Computed values

- AgH4WNS4 [I-4], P substituting for N, 1 in 4: N12 (remark: doubtful: it includes the strain energy of another functional's geometry) ΔE_sub 2.31 eV